Calculated properties

Calculations on orthorhombic niobium vanadium oxide Nb3VO8 in Immm with PBEsol yield a density of states within about 0.4 eV of the Fermi level of 0.484 states/eV per atom, a spin polarisation near the Fermi level of 23.38 % and a largest spin moment on one atom of 1.764 μB.
Calculations on tetragonal strontium lanthanum copper oxide SrLaCuO4 in I4mm with PBEsol yield a density of states within about 0.4 eV of the Fermi level of 0.250 states/eV per atom.
Calculations on the point defect Y_La (site 2 of 2) in monoclinic La3Al11 intermetallic in C2/m (1 in every 6 substituted) with PBEsol yield a density of states within about 0.4 eV of the Fermi level of 0.360 states/eV per atom.
With LDA, we obtain for cubic Laves phase YNi2 a density of states within about 0.4 eV of the Fermi level of 0.707 states/eV per atom.
Calculations on trigonal NbSiC2 in P3m1 with AM05 yield a density of states within about 0.4 eV of the Fermi level of 0.420 states/eV per atom.
Calculations on the point defect As_Te (site 2 of 5) in a sheet of Mo4S3Te5 (dopant: As, 10%) with PBE yield a density of states within about 0.4 eV of the Fermi level of 0.394 states/eV per atom.
With PBE, we obtain for the point defect Cd_Al in orthorhombic Ti2GaAl intermetallic in Pmmm (dopant: Cd, 12.5%) a density of states within about 0.4 eV of the Fermi level of 0.832 states/eV per atom.
With PBE, we obtain for C substituting for N (next to 4 Nb and 2 Ta) in TaNbN2 in Pmm2 (25% C) a density of states within about 0.4 eV of the Fermi level of 0.336 states/eV per atom.